rev-vdW-DF2 run on Al(C2H5)2 + RuCl2(CO)3 → Al(C2H5)2Cl + RuCl(CO)3 reaction with all species adsorbed on Al/Ru-terminated RuAl(110) (remark: this method missed its lab check; a much lower path may exist; only an estimate, as no saddle converged) finished: transition-state energy relative to the separately adsorbed reactants = 1.26 eV
r2SCAN+rVV10//rev-vdW-DF2 run on the reaction MoBr4* + SiCl3* → MoBr3* + SiBrCl3* on Si-terminated hexagonal MoSi2(10-11) (remark: the same calculation in rev-vdW-DF2 missed its lab check; the surface itself rearranges) finished: transition-state energy relative to the separately adsorbed reactants = 1.99 eV
rev-vdW-DF2 run on reaction Ru(EtCp)2* + H* → Ru(EtCp)* + EtCpH* on Ru(10-15) precovered with 11.8 H per nm², 1.69 nm² cell, EtCpH: 1-ethylcyclopentadiene (remark: this method missed its lab check on clean surfaces' barriers; an adsorbate's ring lies on the surface, and has nearly left its metal; an adsorbed state may be short-lived; the barrier may be too low, as DFT didn't follow the whole path; DFT didn't follow the whole path) finished: transition-state energy relative to the separately adsorbed reactants = 1.08 eV
RPBE//rev-vdW-DF2 run on reaction ZrCp2Cl2* + SiI3* → ZrCp2Cl* + SiClI3* on Si-terminated ZrSi2(021) (axes c < a < b) (remark: close to its periodic image, so may depend on the cell's size; only an estimate, as no saddle converged; the top lies below the separated reactants or products) finished: transition-state energy relative to the separately adsorbed reactants = 0.81 eV
optB88-vdW//rev-vdW-DF2 run on reaction ScCp2* + H* → Sc(Cp)* + CpH* on Sc/Si-terminated ScSi(010) (axes c < a < b) (remark: the same calculation in rev-vdW-DF2 missed its lab check; the path's real top is probably higher; only an estimate, as no saddle converged) finished: transition-state energy relative to the separately adsorbed reactants = 2.48 eV
RPBE//rev-vdW-DF2 run on conversion of surface-bound Al(CH3)3 and WO2Cl2 into surface-bound Al(CH3)3Cl and WO2Cl on W(110) (remark: a pose with a barely broken bond is lower; close to its periodic image, so may depend on the cell's size; only an estimate, as no saddle converged; further bonds break past the saddle) finished: transition-state energy relative to the separately adsorbed reactants = 1.95 eV
r2SCAN+rVV10//rev-vdW-DF2 run on the reaction Ir(MeCp)(chd)* + H* → Ir(chd)* + MeCpH* on Ir(100), MeCpH: 1-methylcyclopentadiene, chd: 1,3-cyclohexadiene (remark: the same calculation in rev-vdW-DF2 missed its lab check; an adsorbate's ring lies on the surface, and has nearly left its metal; the saddle is only one stage's, and another may be higher; the barrier may be far too high, as the path may not begin at the reactant's lowest pose; DFT didn't follow the whole path) finished: transition-state energy relative to the separately adsorbed reactants = 1.15 eV
RPBE//rev-vdW-DF2 run on surface reaction PtF6* + Si* ⟶ PtF5* + SiF* on the Pt(111) slab (remark: the saddle is only one stage's, and another may be higher; a lower minimum lies just before the saddle; DFT didn't follow the whole path) finished: transition-state energy relative to the separately adsorbed reactants = 0.04 eV
RPBE//rev-vdW-DF2 run on the reaction Cu(hfac)* + H* → Cu* + Hhfac* on Al/Cu-terminated η2-CuAl(001) (axes b < c < a), Hhfac: hexafluoroacetylacetone (enol), hfac: hexafluoroacetylacetonate (remark: the saddle is only one stage's, and another may be higher; DFT didn't follow the whole path) finished: transition-state energy relative to the separately adsorbed reactants = 1.49 eV
rev-vdW-DF2 run on CoCl2 + SiH3 → CoCl + SiH3Cl reaction with all species adsorbed on Co/Si-terminated CoSi2(110) (remark: this method missed its lab check; further bonds break past the saddle) finished: transition-state energy relative to the separately adsorbed reactants = 1.06 eV
r2SCAN+rVV10//rev-vdW-DF2 run on surface step H2* + Cl* → HCl* + H* on an Mo(321) slab carrying 7.2 preadsorbed Cl atoms per nm², 1.11 nm² of surface per periodic cell (remark: the same calculation in rev-vdW-DF2 missed its lab check on clean surfaces' barriers; the barrier may be too high, as the path starts above the reactants' lowest state) finished: transition-state energy relative to the separately adsorbed reactants = 1.72 eV, reverse activation energy relative to the separately adsorbed products = 0.55 eV
optB88-vdW//rev-vdW-DF2 run on surface reaction Ta(CH3O)5(NH)(ads) + H(ads) → Ta(CH3O)4(NH)(ads) + CH3OH(ads) on N-terminated ε-TaN(10-11) (remark: the same calculation in rev-vdW-DF2 missed its lab check; a much lower path may exist; further bonds break past the saddle) finished: transition-state energy relative to the separately adsorbed reactants = 2.26 eV
rev-vdW-DF2 run on reaction MoF5* + SiI3* → MoF4* + SiFI3* on the Si-terminated Mo5Si3(110) surface (remark: this method missed its lab check; the top lies below the separated reactants or products) finished: transition-state energy relative to the separately adsorbed reactants = 0.95 eV
r2SCAN+rVV10//rev-vdW-DF2 run on surface reaction Al(CH3)3* + ZrI4* → Al(CH3)3I* + ZrI3* on Al-terminated D0_23-ZrAl3(110) (remark: the same calculation in rev-vdW-DF2 missed its lab check; close to its periodic image, so may depend on the cell's size; the path's real top is probably higher; only an estimate, as no saddle converged) finished: transition-state energy relative to the separately adsorbed reactants = 1.86 eV
optB88-vdW//rev-vdW-DF2 run on the reaction CHC* + O* → C2* + OH* on Rh(100) (remark: the same calculation in rev-vdW-DF2 missed its lab check) finished: transition-state energy relative to the separately adsorbed reactants = 1.23 eV
r2SCAN+rVV10//rev-vdW-DF2 run on the reaction Hf(NH)I3* + H* → Hf(NH)I2* + HI* on Hf/N-terminated HfN(100) (remark: the same calculation in rev-vdW-DF2 missed its lab check; freeing the products takes more than this barrier; a reactant or product has no intact minimum) finished: transition-state energy relative to the separately adsorbed reactants = 3.30 eV
rev-vdW-DF2 run on reaction Ni(iPr-amd)* + H* → Ni* + HiPr-amd* on Ni/Si-terminated NiSi(010) (axes b < a < c), HiPr-amd: N,N'-diisopropylacetamidine, iPr-amd: N,N'-diisopropylacetamidinate (remark: this method missed its lab check) finished: transition-state energy relative to the separately adsorbed reactants = 1.42 eV